Gd(NO$_{3}$)(OH)$_{2}$ (space group P2$_{1}$, monoclinic) was studied in r2SCAN+rVV10 and HSE06, where its effective e$_{33}$ along the optimum direction equals 0.35 C/m², its largest longitudinal piezoelectric modulus d equals 3.7 pC/N, its largest shear piezoelectric strain coefficient equals 6.2 pC/N, its abs(d$_{h}$) equals 3.3 pC/N, its maximum longitudinal g coefficient equals 54.5 mV m/N and its largest electromechanical coupling k_t² equals 1.6 %. AgCu2NbSe4 (space group P-42m) was studied in r2SCAN+rVV10 and r2SCAN, where its effective e$_{33}$ along the optimum direction equals 0.09 C/m², its largest longitudinal piezoelectric modulus d equals 3.4 pC/N, its largest shear piezoelectric strain coefficient equals 6.2 pC/N, its abs(d$_{h}$) equals 0.0 pC/N, its maximum longitudinal g coefficient equals 54.4 mV m/N and its largest electromechanical coupling k_t² equals 0.3 %.